{"compound": "LaPbAlNbO₆", "space_group": "No. 216", "system": "(001) plane strained biaxially by -3%", "method": "DFT (PBE)", "DOS near EF (about ±0.2 eV) [states/eV per atom]": 0.493, "elastic strain energy [meV atom⁻¹]": 20.21, "mean in-plane stress σ∥ (positive = tensile) [GPa]": -9.488}
{"compound": "cuprostibite (Cu₂Sb)", "system": "uniaxial [110] strain of -1%", "method": "vdW-DF2", "DOS near EF (about ±0.2 eV) [states/eV per atom]": 0.378}
{"compound": "ZrTiSe₄", "space_group": "No. 119", "method": "rSCAN", "DOS near EF (about ±0.2 eV) [states/eV per atom]": 0.152}
{"compound": "AuCuSn8", "space_group": "C222", "system": "-0.5% uniaxial strain along [010]", "method": "PBE+D3(BJ)", "DOS near EF (about ±0.2 eV) [states/eV per atom]": 0.430, "elastic strain energy [meV atom⁻¹]": 0.146, "applied uniaxial stress (σ > 0 for tension) [GPa]": -0.219}